Within DFT-r2SCAN, the (112̄0) rhombohedral ordered Ga₀.₅Al₀.₅Sb surface in R3m is found to have a r2SCAN energy change on adsorption of CH₄ without dissociation of -0.08 eV.

the (0001) trigonal Ag2 Cr1 O2 surface in P3̄m1 was studied in DFT-r2SCAN, where its r2SCAN energy change on adsorption of CH₄ without dissociation equals -0.06 eV.

Within DFT-r2SCAN, the (010) monoclinic Ag2 Cd1 Se1 Sn1 Te3 surface in Cm is found to have a r2SCAN energy change on adsorption of CH₄ without dissociation of -0.15 eV.

the (230) orthorhombic ordered HgTe₀.₇₅Se₀.₂₅ surface in Pmn2₁ was studied in DFT-r2SCAN, where its r2SCAN energy change on adsorption of CH₄ without dissociation equals -0.09 eV.

Within DFT-r2SCAN, the (011) orthorhombic Cu4 Ge2 Sn2 Tb3 surface in Immm is found to have a r2SCAN energy change on adsorption of CH₄ without dissociation of -0.30 eV.

the (010) orthorhombic Cu3 La3 Pd1 surface in Cmcm was studied in DFT-r2SCAN, where its r2SCAN energy change on adsorption of CH₄ without dissociation equals -0.13 eV.

The (001) surface of Ta3B2 in P4/mbm was studied in DFT-r2SCAN, where its r2SCAN energy change on adsorption of CH₄ without dissociation equals -0.33 eV.

the (001) monoclinic Cu2 Ge1 Se3 surface in Cc was studied in DFT-r2SCAN, where its r2SCAN energy change on adsorption of CH₄ without dissociation equals -0.08 eV.

the (102) tetragonal Ag1 Ga1 Hg2 Se4 surface in I4̄2m was studied in DFT-r2SCAN, where its r2SCAN energy change on adsorption of CH₄ without dissociation equals -0.09 eV.

Within DFT-r2SCAN, the (311̄) monoclinic O1 Zn2 Zr4 surface in C2/m is found to have a r2SCAN energy change on adsorption of CH₄ without dissociation of -0.23 eV.

Within DFT-r2SCAN, the (100) rock-salt HfC surface in Fm3̄m is found to have a r2SCAN energy change on adsorption of CH₄ without dissociation of -0.11 eV.

The (110) surface of Cd2TeSe in P-4m2 was studied in DFT-r2SCAN, where its r2SCAN energy change on adsorption of CH₄ without dissociation equals -0.08 eV.